First-principles data

## Sr2PdAg3Sb4 (P-4m2)
N12 results
remark: doubtful: it includes the strain energy of another functional's geometry
formation energy: -0.43 eV per atom

## Cs2RbScF6 (Fm-3m)
DFT-LDA results
formation energy: -3.53 eV per atom

## Sc4Sb4Se3S (I4mm)
r2SCAN-L results
remark: doubtful: it includes the strain energy of another functional's geometry
formation energy: -1.12 eV per atom

## ordered GaP0.75Sb0.25 (I-42m)
r2SCAN meta-GGA results
remark: doubtful: it includes the strain energy of another functional's geometry
formation energy: -0.40 eV per atom

## TiCoNiGa (F-43m)
MACE-MPA-0 (machine-learned potential) results
formation energy: -0.52 eV per atom

## GeScBiTe4 (I-4m2)
r2SCAN meta-GGA results
formation energy: -0.48 eV per atom

## Ni2Si (Fm-3m)
r2SCAN meta-GGA results
formation energy: -0.39 eV per atom
observed: Ni2Si (Pnma): formation enthalpy = -33.6 kcal/mol (298 K)

## Cu2HgSnSe2Te2 (C2)
r2SCAN meta-GGA results
formation energy: -0.25 eV per atom

## Mg3SSe2 (Cc)
MACE-MPA-0 (machine-learned potential) results
formation energy: -1.31 eV per atom

## Na2Li3SbO5 (Cm)
r2SCAN meta-GGA results
formation energy: -1.91 eV per atom

## In2Sb4S8ClF (Cm)
SevenNet-0+D3(BJ) (machine-learned potential) results
formation energy: -0.70 eV per atom

## SrCaCuN (Cmcm)
HSE06 hybrid DFT results
formation energy: -0.40 eV per atom